DFT results

crystal	space group	case	theory	remark	result
monoclinic HfO2	P21/c	Si on Hf's site next to W on Hf's site, net spin 1 μB at charge -1 and 2 μB at charge -2, in a metastable form at charge -2	HSE06 + one-dimensional multiphonon theory	may be a broken-symmetry spin state; such values missed their lab check badly, and real capture can be far faster	electron trapping cross-section at 300 K, direct multiphonon mechanism, trap charge -1 before capture 9.6e-17 cm²; electron trapping cross-section at 150 K, direct multiphonon mechanism, trap charge -1 before capture 2.3e-17 cm²; electron trapping cross-section at 450 K, direct multiphonon mechanism, trap charge -1 before capture 1.8e-16 cm²; electron capture coefficient Cn at 300 K by direct multiphonon capture, initial charge state -1 8.9e-10 cm³/s; local Arrhenius activation energy of the electron-capture cross-section σn at about 300 K, trap charge -1 before capture 0.04 eV
diamond cubic silicon	Fd-3m	substitutional Au dopant next to a substitutional Ga dopant (Au_{Si}–Ga_{Si}), spin magnetic moments of 1 and 2 μB in charge states +1 and 0, respectively	HISS + one-dimensional multiphonon theory with HSE06 coupling	the spin is unsure; the carrier changes its orbital on the way; from an extrapolated curve; such values missed their lab check badly, and real capture can be far faster	direct multiphonon hole capture cross-section at 300 K, charge state 0 1.4e-14 cm²
antiferrodistortive strontium titanate	-	Pd substituting for Ti (Pd_{Ti}), spin magnetic moments of 1 and 2 μB in charge states -1 and -2, respectively	r²SCAN + one-dimensional multiphonon theory with HSE06 coupling	depends on the cell's size; may include a distortion of the host itself; from an extrapolated curve; other routes probably dominate; such values missed their lab check badly, and real capture can be far faster	direct multiphonon hole capture cross-section at 300 K, charge state -2 1e-17 cm²
monoclinic gallium oxide	-	Br substituting for O (Br_{O}), 3-fold Ga-coordinated O site, mean distance 1.91 Å, total magnetic moment 0 μB for q = +3 and 1 μB for q = +2	HISS + one-dimensional multiphonon theory with HSE06 coupling	one charge is never the lowest (negative U); one vibration describes it poorly; from an extrapolated curve; other routes probably dominate; such values missed their lab check badly, and real capture can be far faster	electron trapping cross-section at 300 K, direct multiphonon mechanism, trap charge +3 before capture 7.7e-16 cm²
alpha-alumina	R-3c	Mo interstitial (Mo_{i}), spin magnetic moments of 2 and 1 μB in charge states +2 and +1, respectively	HSE06 + one-dimensional multiphonon theory	from an extrapolated curve; other routes probably dominate; such values missed their lab check badly, and real capture can be far faster	electron trapping cross-section at 300 K, direct multiphonon mechanism, trap charge +2 before capture 3.6e-20 cm²; electron trapping cross-section at 150 K, direct multiphonon mechanism, trap charge +2 before capture 4.8e-20 cm²; electron trapping cross-section at 450 K, direct multiphonon mechanism, trap charge +2 before capture 5.8e-20 cm²; electron capture coefficient Cn at 300 K by direct multiphonon capture, initial charge state +2 6.8e-13 cm³/s; local Arrhenius activation energy of the electron-capture cross-section σn at about 300 K, trap charge +2 before capture 0.01 eV
zinc-blende GaP	F-43m	interstitial H, net spin 1 μB at charge 0 and 0 μB at charge -1, in a metastable form at charge 0	r²SCAN + one-dimensional multiphonon theory with HSE06 coupling	one charge is never the lowest (negative U); the carrier changes its orbital on the way; from an extrapolated curve; near or past the s-wave limit, so it only shows fast capture; such values missed their lab check badly, and real capture can be far faster	direct multiphonon hole capture cross-section at 300 K, charge state -1 6.7e-14 cm²
rutile tin dioxide	P42/mnm	C substituting for O (C_{O}), m = 0 μB (q = +4) and 1 μB (q = +3), metastable geometry for q = +4 and +3	HSE06 + one-dimensional multiphonon theory	it has rearranged away from the named sites; one charge is never the lowest (negative U); the same atoms are lower as another defect; from an extrapolated curve; such values missed their lab check badly, and real capture can be far faster	electron trapping cross-section at 300 K, direct multiphonon mechanism, trap charge +4 before capture 6.3e-14 cm²; electron trapping cross-section at 150 K, direct multiphonon mechanism, trap charge +4 before capture 1.2e-13 cm²; electron trapping cross-section at 450 K, direct multiphonon mechanism, trap charge +4 before capture 4.3e-14 cm²; electron capture coefficient Cn at 300 K by direct multiphonon capture, initial charge state +4 1.5e-06 cm³/s; local Arrhenius activation energy of the electron-capture cross-section σn at about 300 K, trap charge +4 before capture -0.02 eV
4H-SiC	P63mc	O on C's site next to Sc on Si's site, on the hexagonal site of C and the quasi-cubic site of Si, net spin 0 μB at charge +1 and 1 μB at charge 0	HISS + one-dimensional multiphonon theory with HSE06 coupling	the carrier changes its orbital on the way; from an extrapolated curve; near or past the s-wave limit, so it only shows fast capture; such values missed their lab check badly, and real capture can be far faster	electron trapping cross-section at 300 K, direct multiphonon mechanism, trap charge +1 before capture 8.9e-14 cm²